trisodium orthovanadate (Pmn2<sub>1</sub>, #31) by r2SCAN → self-trapped electron level depth 1.98 eV, stabilization energy due to electron self-trapping 0.92 eV, E<sub>CBM</sub> − E<sub>level</sub> for an electron self-trapped on vanadium 1.98 eV
TlVO2(TeO3) (Pna21) by r2SCAN → self-trapped electron level depth 1.69 eV, stabilization energy due to electron self-trapping 0.79 eV, E<sub>CBM</sub> − E<sub>level</sub> for an electron self-trapped on vanadium 1.69 eV